DFT results

Crystal & Case & Functional & Remark & Result \\
\hline
amorphous SiO₂ surface with an OH density of 4.1 nm⁻² & reaction O-H* + HfCl4 → O-HfCl3* + HCl (first ligand exchange), 1.45 nm² cell & HSE06-D3(BJ)//r2SCAN+rVV10 & r2SCAN+rVV10 missed its lab check on barriers; one patch of a glass that a learned potential made; the reference surface relaxed to a lower form & ΔE‡ (from the adsorbed state) 0.74 eV; saddle-point energy relative to the separated reactants -0.61 eV; reverse barrier height with respect to the products in their adsorbed state 0.30 eV; energetic span of the reaction path, desorption included (largest rise from any state to a later one) 0.76 eV \\
otherwise H-covered Si(001)-2×1, calculated in a cell of four dimers & reaction Cl* + H* → HCl(g) (recombinative desorption) at the two atoms of one dimer (Si-Cl and Si-H), 1.18 nm² cell & RPBE//r2SCAN+rVV10 & r2SCAN+rVV10 missed its lab check on barriers; no saddle was found & forward reaction barrier, Ea,fwd 2.50 eV \\